Crystal & Symmetry & Case & Functional & Remark & r2SCAN dissociative adsorption energy of CH₄ (adjacent fragments) [eV] \\
\hline
trigonal SrO & P3̄m1 & (011̄2) surface plane & DFT (r2SCAN) & on (01−12), C next to Sr, H to O & 0.00 \\
tetragonal LaRh₂B₂ & I4/mmm & (001) surface plane & DFT (r2SCAN) & on (001), nearest to B and La & -0.38 \\
monoclinic CoInTe₂ & C2 & (201) surface plane & DFT (r2SCAN) & on (201), next to Co & 1.55 \\
orthorhombic HfNiGe & Pnma & (210) surface plane & DFT (r2SCAN) & on (210), nearest to Ni & 0.05 \\
hexagonal Ca₂NiCuAs₂ & P6̄m2 & (101̄2) surface plane & DFT (r2SCAN) & on the NiAs side of (10−12), next to Ca and Ni & -0.11 \\
monoclinic TiSi₃₉C₄₀ & Pm & (010) surface plane & DFT (r2SCAN) & on the SiC side of (010), C next to Si, H to C & -1.87 \\
cubic MnRuIrSi & F4̄3m & (110) surface plane & DFT (r2SCAN) & on (110), nearest to Ru & 0.10 \\
orthorhombic Y₁₂Co₅Al & Immm & (010) surface plane & DFT (r2SCAN) & on (010), C next to Y, H to Co and Y & -1.23 \\